DFT results

At the HSE06 level, the Cl-B pair (Cl<sub>C</sub>–B<sub>Si</sub>) in 4H-SiC shows a (2+/1+) thermodynamic transition level above the valence band edge of 2.25 eV, a (2+/1+) thermodynamic transition level below the conduction band edge of 0.89 eV, a (1+/0) thermodynamic transition level above the valence band edge of 2.57 eV, a (1+/0) thermodynamic transition level below the conduction band edge of 0.57 eV, a (0/1-) thermodynamic transition level above the valence band edge of 3.06 eV and a (0/1-) thermodynamic transition level below the conduction band edge of 0.08 eV.